Computed values

compound; symmetry; theory; mean atoms-in-molecules (AIM) basin volume for Eu [Å³]; mean atoms-in-molecules (AIM) basin volume for Si [Å³]
Eu2Si; Pnma, no. 62; DFT (r2SCAN); 23.8; 40.1